Calculations on In2Sc3Ga2As7 (No. 107) with vdW-DF-C09 yield a density of states within about 0.4 eV of the Fermi energy of 0.371 states/eV per atom. With vdW-DF-cx, we obtain for WVSTe3 (No. 156) (using the WMoSTe3 cell parameters) a density of states within about 0.4 eV of the Fermi energy of 0.382 states/eV per atom, a spin polarization near the Fermi level of -14.72 % and a maximum site-projected spin moment of 0.941 Bohr magnetons. Calculations on TaNb3Fe8 (R3m) (spins ferromagnetic) with r²SCAN yield a density of states within about 0.4 eV of the Fermi energy of 0.955 states/eV per atom, a spin polarization near the Fermi level of 30.90 % and a maximum site-projected spin moment of 2.508 Bohr magnetons. With r²SCAN, we obtain for HfZr3Co4Pt4In4 (No. 215) (moments aligned in the same direction) a density of states within about 0.4 eV of the Fermi energy of 0.252 states/eV per atom, a spin polarization near the Fermi level of 51.62 % and a maximum site-projected spin moment of 1.779 Bohr magnetons. Calculations on VAu4 (No. 12) (+3.6% shear deformation between [010] and [100]) with PBEsol yield a density of states within about 0.4 eV of the Fermi energy of 0.765 states/eV per atom, a total energy per atom referenced to zero strain of 4.806 meV/atom and a shear stress σs of 2.604 GPa. With r2SCAN+rVV10, we obtain for Ba3SrNi2Bi2O12 (No. 115) a density of states within about 0.4 eV of the Fermi energy of 0.175 states/eV per atom. With PBEsol, we obtain for Ti5Co2 (No. 15) (under uniaxial strain of +2% in the [010] direction, other dimensions fixed) (remark: doubtful: the average over energy may be far from the value at the Fermi level itself, and can even change the other way) a density of states within about 0.4 eV of the Fermi energy of 1.130 states/eV per atom. Calculations on Ge3Bi2Te6 (No. 160) (0.5 GPa) with r2SCAN+rVV10 (remark: doubtful: the average over energy may be far from the value at the Fermi level itself, and can even change the other way) yield a density of states within about 0.4 eV of the Fermi energy of 0.258 states/eV per atom. Calculations on Nb7Co6 (R-3m) (at 8 GPa) with BEEF-vdW yield a density of states within about 0.4 eV of the Fermi energy of 1.050 states/eV per atom. With MVS, we obtain for Ba3Sc2HfO9 (P-3m1) a density of states within about 0.4 eV of the Fermi energy of 0.797 states/eV per atom. Calculations on ZrTi3B2 (No. 2) (under biaxial strain of -0.75% in the (100) plane) with r2SCAN+D3(BJ)-ATM yield a density of states within about 0.4 eV of the Fermi energy of 0.671 states/eV per atom, a total energy per atom referenced to zero strain of 1.666 meV/atom and an avg. in-plane stress (+ = tension) of -2.623 GPa. Calculations on NpAlGa (P6/mmm) with PBEsol+SOC yield a density of states within about 0.4 eV of the Fermi energy of 1.379 states/eV per atom, a maximum site-projected spin moment of 3.195 Bohr magnetons and a maximum absolute m_orb over all atomic sites of 2.487 Bohr magnetons. With HSE06, we obtain for MnCo3Ni12 (No. 123) a density of states within about 0.4 eV of the Fermi energy of 0.289 states/eV per atom, a spin polarization near the Fermi level of -31.36 % and a maximum site-projected spin moment of 3.876 Bohr magnetons. With HSE06+D3(BJ), we obtain for Hf3TiSe5Te3 (No. 156) (+0.8% [1-100] uniaxial strain) (remark: doubtful) a density of states within about 0.4 eV of the Fermi energy of 0.178 states/eV per atom. Calculations on WCo4NiSi9 (No. 160) (under uniaxial strain of -3.6% in the [1-100] direction, other dimensions fixed) with PBEsol yield a density of states within about 0.4 eV of the Fermi energy of 0.332 states/eV per atom, a total energy per atom referenced to zero strain of 17.77 meV/atom and a stress along the uniaxial loading direction (positive for tension) of -12.52 GPa. Calculations on Sc6SnGeS4 (C2/m) (-2% uniaxial strain along [010]) with r²SCAN yield a density of states within about 0.4 eV of the Fermi energy of 0.503 states/eV per atom, a total energy per atom referenced to zero strain of 2.606 meV/atom and a stress along the uniaxial loading direction (positive for tension) of -2.019 GPa. With r²SCAN, we obtain for Pb2SnNb3O9 (No. 65) (+2.25% shear deformation between [100] and [001]) a density of states within about 0.4 eV of the Fermi energy of 0.362 states/eV per atom, a total energy per atom referenced to zero strain of 0.373 meV/atom and a shear stress σs of 0.453 GPa. With HSE06, we obtain for Pb3GeSn2 (No. 156) a density of states within about 0.4 eV of the Fermi energy of 0.171 states/eV per atom. With r2SCAN+rVV10, we obtain for Mg5CuNi2O8 (No. 123) (remark: doubtful) a density of states within about 0.4 eV of the Fermi energy of 0.074 states/eV per atom, a spin polarization near the Fermi level of 72.05 % and a maximum site-projected spin moment of 1.689 Bohr magnetons. Calculations on HgScAu (Cmcm) with WC yield a density of states within about 0.4 eV of the Fermi energy of 0.552 states/eV per atom. Calculations on Ga3Al3N5P (Pmm2) (-1% uniaxial strain along [010]) with LDA yield a density of states within about 0.4 eV of the Fermi energy of 0.044 states/eV per atom. With GFN1-xTB (tight binding), we obtain for ZrTi5S8 (No. 65) (under uniaxial strain of +3% in the [001] direction, other dimensions fixed) a density of states within about 0.4 eV of the Fermi energy of 3.065 states/eV per atom. With PBEsol, we obtain for MnFe3 (No. 225) a density of states within about 0.4 eV of the Fermi energy of 1.195 states/eV per atom, a spin polarization near the Fermi level of 47.59 % and a maximum site-projected spin moment of 2.140 Bohr magnetons. With HSE06, we obtain for ZrMo2SnSe8 (No. 10) (1 GPa) a density of states within about 0.4 eV of the Fermi energy of 0.206 states/eV per atom.